Computed values

Ba2YVO6 (Cmc21); r²SCAN; net magnetic moment 0.00 μB per atom
Sr3Be2O5 (P2_1/c); r²SCAN; net magnetic moment 0.00 μB per atom
AuBr (Cmcm); HSE06; calculated band gap 2.68 eV
Li2PtH6 (Fm-3m); HSE06; calculated band gap 3.90 eV
URuIr2 (P4/mmm); r²SCAN; volume 16.0 Å³ per atom
KAlH2 (Cmcm); HSE06; calculated band gap 1.77 eV
La2Ti2Ge2O11 (Cm); r²SCAN; volume 11.6 Å³ per atom
Hf3As6O19F4 (P1); r2SCAN+rVV10; density 4.61 g/cm³; energy above competing phases 41 meV/atom; cohesive energy 5.20 eV/atom
BaAg2Ge2 (I4/mmm); r2SCAN+rVV10; net magnetic moment 0.00 μB per atom
NaBa2O (Cmme); HSE06; net magnetic moment 0.00 μB per atom
MoCl3 (P-62m); vdW-DF3-opt2; density 3.52 g/cm³ [experiment: MoCl3 (monoclinic): density = 3.74 g/cm³ (298 K)]
HAsO3 (P42nm); r2SCAN+rVV10; density 5.09 g/cm³; energy above competing phases 87 meV/atom; cohesive energy 3.92 eV/atom
CuHg2AsSe4 (Cmc2_1); HSE06; calculated least direct gap 1.29 eV; calculated band gap with spin-orbit coupling 1.28 eV
CsK2Au3Bi2 (R-3m); PBE; density 7.30 g/cm³; cohesive energy 2.48 eV/atom
TlIr3S5 (C2/m); HSE06; calculated band gap 1.10 eV
Na2Mn3Cl8 (R-3m), compare: mixture; PBEsol; band gap in PBEsol 1.69 eV